DFT results

r2SCAN run on Ni2Al3 [P-3m1, #164], P_i defect, another low site, P takes a site of Al and pushes that atom out, P next to 5 Ni and 4 Al, host Al displaced off the lattice sites, 0.19 Å from the nearest ideal Al site finished: ħω_min of the three P normal modes (frozen host) = 22 meV, energy quantum of the second-highest of the three localised phosphorus vibrations with the host held fixed = 34 meV, highest P vibrational frequency ħω in the rigid-lattice approximation = 38 meV